DFT results

Crystal	Symmetry	Case	Method	Result
Y$_3$IrRhPtZn$_3$	P3, trigonal	neutral native Rh interstitial ($\mathrm{Rh_{i}}$), 27-atom simulation cell	r2SCAN meta-GGA	density of states within about 0.4 eV of the Fermi level 0.483 states/eV per atom
BaBrI	P-62m	-	PET-OMat-S+D3(BJ) (machine-learned potential)	volume 36.8 Å³ per atom
Pt2GeSi	P21/m	neutral Si-on-Pt antisite (site 2 of 2), 32-atom cell, from the pure elements	r2SCAN meta-GGA	formation energy 2.85 eV
Ga7P3As4	Imm2	neutral P-on-As antisite (site 1 of 4), 28-atom cell, from the pure elements	MACE-MPA-0 (machine-learned potential)	formation energy -0.18 eV